Calculations on O/Ni(100) (single adatom) with r²SCAN+rVV10 (remark: not checked against measurements) yield an adsorption energy relative to the free atom (negative = bound) of -5.891 eV.
With r²SCAN+rVV10, we obtain for the etch step *RuF3 + *F → RuF4(g) (the Ru is an adatom, and takes F from the terrace) on RuAl(110) with 1.0 F per nm² on the terrace (1.00 nm² surface cell) (remark: r2SCAN+rVV10's magnetism here may be an artefact) a Ru-F separation at the saddle point (bond formed in the reaction) of 2.33 Å, a r(Al-F) at the TS, bond broken of 2.66 Å, a r(Ru-F) at the TS, bond broken of 4.22 Å and a lower bound on the magnitude of the transition-state imaginary frequency of 142 cm⁻¹.
With LAK ΔSCF on r²SCAN geometries, we obtain for an O atom (neighbours Ga at 1.94 Å (which has 4 O), Zn at 1.97 Å (4 O), Zn at 2.06 Å (4 O), Zn at 2.13 Å (4 O); 2.93 Å from the defect) at an O vacancy holding one H (charge +1; as H on metal; the missing O was bonded to 1 Ga and 2 Zn; nearest metals Ga at 1.8 Å, Zn at 2.1 Å, Zn at 2.8 Å, Zn at 3.2 Å and Zn at 3.3 Å) in amorphous phase of In-Ga-Zn-O with 1:1:4 cation stoichiometry (remark: not checked against measurements; a learned potential made the glass; without the cell's charged background, about 0.2 eV higher per unit of positive charge) a ΔBE(O 1s) relative to the O mean in the defect-free film of 0.36 eV.
Calculations on Se on O's site in PbZrO3 in Pbam (on the 4f site with 2 Zr neighbours at a mean 2.05 Å) with r²SCAN with HSE06 band edges (remark: a charge may not be stable; a lower state may be missing; a further charge may be stable) yield a lowest stable charge state of -4 e.
Calculations on vacancy-mediated Ir diffusion in hexagonal titanium silicide (Ti5Si3) in #193 (Ti-site species + V_Ti pair, chemical-potential range cut off by elemental precipitation or spontaneous vacancies, stability against other compounds not imposed) with PBEsol on r²SCAN geometries (remark: the same calculation in r2SCAN missed its lab check; diffusion in real samples may be far faster) yield a Ti-rich activation energy for diffusion via equilibrium vacancies of 5.68 eV and a Si-rich activation energy for diffusion via equilibrium vacancies of 4.34 eV.
With DFT-r2SCAN, we obtain for an O atom (bonded to 4 In; 2.88 Å from the defect) at interstitial H (charge -1; as H on metal; nearest metals In at 1.7 Å, In at 1.8 Å, In at 2.7 Å, Zn at 3.4 Å and Zn at 3.6 Å) in amorphous In-Zn-O with In:Zn = 5:1 (remark: not checked against measurements; a learned potential made the glass; usually not the lowest form at this charge; without the cell's charged background, about 0.2 eV higher per unit of positive charge; with the core hole its sign may differ) a ΔE_B(O 1s, initial state) with respect to the pristine-film O average of -0.31 eV and a change in the atom's initial-state O 1s binding energy on introducing the defect of -0.31 eV.
With optB88-vdW//rev-vdW-DF2, we obtain for the reaction Al(CH3CH(CH2)CH3)3* → Al(CH3CH(CH2)CH3)2* + CH3CH(CH2)CH3* on Al/Ni-terminated NiAl(110) precovered with 1.2 iPr-dad per nm² (1.64 nm² cell, iPr-dad: 1,4-diisopropyl-1,4-diazabutadiene) (remark: the same calculation in rev-vdW-DF2 missed its lab check on clean surfaces' barriers; it binds differently on the clean surface) a ΔE_a,app (covered − clean), with gas-phase reference states of 0.33 eV.
With DD-PBE0 on HSE06 geometries, we obtain for the In–vacancy pair (VGe–InGe) in Ge (at the measured lattice, charge -2, spin 1/2, about C2h symmetry, nucleus: Ge with 4 Ge at 2.44 to 2.45 Å, 4.13 Å from the atom with the most spin, mean of 4 alike, the lower in isotropic coupling's size of 2 such) (remark: probably depends on the cell's size; sensitive to the k-mesh; the isotropic part lacks core polarization) a ⁷³Ge Fermi contact hyperfine interaction of -2.41 MHz and a uniaxial part (A∥ − A_iso)/2 of the Ge-73 hyperfine tensor of -1.25 MHz.
With DFT-HSE06, we obtain for substitutional Zn on the Al site (ZnAl) in aluminum nitride (AlN) (charge 0, spin 1/2, about C3v symmetry, nucleus: N with 4 Al at 1.89 to 1.90 Å, 2.92 Å from the atom with the most spin, mean of 3 alike) a spin-up minus spin-down p occupation in the atom's PAW sphere of 0.032 electrons.
With DFT-r2SCAN, we obtain for an oxygen–indium divacancy (VO–VIn) in bixbyite In2O3 in #206 (indium site having 6 oxygen neighbours, mean distance 2.19 Å, excess of spin-up over spin-down worth 1 μB at charge 0 and 0 μB at charge -1) (remark: one charge is never the lowest (negative U); this method missed its lab check) an acceptor level (-/0) above E_v of 0.75 eV and an acceptor level (-/0) below E_c of 0.92 eV.
With PBEsol ΔSCF on r²SCAN geometries, we obtain for Ge on Y's site next to N on O's site in cubic Y2O3 in Ia-3 (charge -2, on the Y site with 6 O at 2.28 Å, atom: N with 1 Ge at 1.86 Å and 3 Y at 2.28 to 2.36 Å, part of the defect) (remark: such values missed their lab check) a N 1s BE shift referenced to the nitrogen-on-oxygen defect with charge -1 of 0.54 eV.
Calculations on the metathesis reaction PtF6(g) + SiH3N(CH3)2(g) → Pt(N(CH3)2)F5(g) + SiH3F(g) with ωB97M-V//ωB97X-D3(BJ) (remark: not checked against measurements; one step's saddle wasn't found in DFT; strong spin-orbit coupling is left out) yield a TS enthalpy at 298 K vs. separated reactants (triplet path, step 2 of 2) of -244.4 kJ/mol.
Calculations on polar orthorhombic (Pca21) HfO2 with Ca on 6.25% of the cation sites and Nb on 12.5% of the cation sites (stress-free, one quasi-random Hf26Nb4Ca2O64 cell, uniform polarization reversal with the polar and spacer layers swapping roles) with DFT-r2SCAN (remark: the same calculation in r2SCAN+rVV10 missed its lab check; another path to the same state is lower; real films switch at far lower fields) yield an intrinsic E_c from the steepest slope of the path (forward) of 10.0 MV/cm and an intrinsic switching field from the maximum slope of the energy path, backward of 14.0 MV/cm.
Calculations on the Ti–B complex (TiMg–BMg) in magnesium oxide (MgO) (charge 0, spin 3/2, about C1 symmetry, nucleus: O with 1 B at 1.54 Å and 5 Mg at 2.08 to 2.37 Å, 3.49 Å from the atom with the most spin) with PBEsol on HSE06 geometries (remark: a state with opposed spins is lower; the ground state is unsure) yield a ¹⁷O isotropic hyperfine coupling constant of -25.4 MHz, an anisotropic part b of the ¹⁷O hyperfine interaction (A∥ = a_iso + 2b) of -1.59 MHz, an e²qQ/h for ¹⁷O of -4.24 MHz and a Voronoi atomic spin population ρ of 0.042 electrons.
Calculations on an O atom (bonded to 3 In and 1 Ga; 3.82 Å from the defect) at an O vacancy holding two H (charge +2; as one H on metal and a hydroxyl; the missing O was bonded to 1 In and 2 Ga; nearest metals Ga at 2.0 Å, Ga at 2.1 Å, In at 2.4 Å, In at 3.0 Å and Ga at 3.7 Å) in amorphous In-Ga oxide (In:Ga = 2:1) with DFT-r2SCAN (remark: such values missed their lab check; a learned potential made the glass) yield a C_Q(¹⁷O) of -3.66 MHz and an EFG asymmetry parameter η of 0.62.
With HISS, we obtain for Si on Ga's site with added H near the interface of amorphous Al2O3 on β-Ga2O3(-201) (2.3 Å deep, β-Ga2O3 side of interface 1) (remark: one site in one model; its depth differs with its charge; not checked against measurements) a passivation reaction energy (negative if exothermic) exchanging atoms with H2 molecules (Fermi level at mid-gap of β-Ga2O3) of -1.12 eV.